First-principles data

MgSiAsP (I2_12_12_1) was studied in SCAN+rVV10 (remark: doubtful: it includes the strain energy of another functional's geometry), where its formation enthalpy equals -0.4 eV/atom.

PtTa (Cmcm) was studied in optB86b-vdW (remark: doubtful: it includes the strain energy of another functional's geometry), where its formation enthalpy equals -0.6 eV/atom.

GaInSc2N4 (P2/m) was studied in DFT (PBEsol), where its formation enthalpy equals -1.0 eV/atom.

ordered In0.75Al0.25N (P-43m) was studied in DFT-LDA (remark: doubtful: it includes the strain energy of another functional's geometry), where its formation enthalpy equals -0.6 eV/atom.

Al2GaN2Sb (P2_1) was studied in PET-OMAD-S (machine-learned potential), where its formation enthalpy equals -0.5 eV/atom.

Within mBEEF, Ir3Re (P6_3/mmc) is found to have a formation enthalpy of -0.1 eV/atom.

LaSr2Ba (P4/mmm) was studied in r2SCAN meta-GGA, where its formation enthalpy equals 0.1 eV/atom.

Cd4SbAsBr2 (I-4) was studied in optB88-vdW (remark: doubtful: it includes the strain energy of another functional's geometry), where its formation enthalpy equals -0.4 eV/atom.

Within HSE06 hybrid DFT, Zn2MgSrH4F4 (Cmmm) is found to have a formation enthalpy of -1.6 eV/atom.

Al2Ti6C (Fm-3m) was studied in DFT-LDA (remark: doubtful), where its formation enthalpy equals -0.4 eV/atom.

SnKSb (R3m) was studied in mBEEF, where its formation enthalpy equals -0.4 eV/atom.

ordered HfTe0.75Se0.25 (C2) was studied in PET-OMat-S (machine-learned potential), where its formation enthalpy equals -0.7 eV/atom.

Within HSE06 hybrid DFT, MoYSi (P4/nmm) is found to have a formation enthalpy of -0.6 eV/atom.

Ti2Ru3Al (Cmmm) was studied in r²SCAN+SOC, where its formation enthalpy equals -0.9 eV/atom.

Within DFT (PBEsol), SnIn2ZnN4 (I-4) is found to have a formation enthalpy of 0.0 eV/atom.

Within r2SCAN meta-GGA, WP (P-6m2) is found to have a formation enthalpy of -0.4 eV/atom.